{"formula": "hydroxylated monoclinic ZrO2(-111), with 4.5 bridging OH per nm²", "case": "reaction C3H9OSi* + H2 → C3H10OSi + H* at a full inhibitor layer of (dimethylamino)trimethylsilane (bound by SiMe3(NMe2) + H* → SiC3H9* + C2H7N; 3.0 per nm²), 1.33 nm² cell, gas at 10 Pa", "xc": "transition-state theory on rev-vdW-DF2//r2SCAN+rVV10", "remark": "r2SCAN+rVV10 missed its lab check on layers' densities and losses; a higher saddle may lie on the way; a lower path may exist", "Arrhenius Ea of the reaction from the adsorbed state at 250 °C [eV]": 1.15, "log10 of the rate constant from the adsorbed state in s⁻¹ at 250 °C": -2.4, "log10 of the backward rate constant (s⁻¹) at 250 °C": 11.7, "log10 of the probability of reaction per gas-surface collision at 250 °C": -15.6}
{"formula": "SiHOCH(CH3)2* → CH3CH(CH3)O* + SiH* on Si-terminated C54-TiSi2(111)", "xc": "rev-vdW-DF2", "dTS(O-Si), breaking bond [angstrom]": 2.07, "magnitude of the TS imaginary frequency with the slab atoms held fixed [cm-1]": 72, "net Bader charge on the adsorbate in the activated complex [e]": -0.67, "zero-point vibrational energy correction to the forward reaction barrier [eV]": -0.03}